DFT results

gas-phase reaction Hdmpd → dmpd + H, Hdmpd: 2,4-dimethyl-1,3-pentadiene, dmpd: 2,4-dimethylpentadienyl by a collision-limit estimate on ωB97M-V//PBE0-D3(BJ) with Lindemann falloff (remark: not checked against measurements) → log₁₀ k_ub (s⁻¹), upper bound at T = 300 °C and p(N2) = 100 Pa -16.0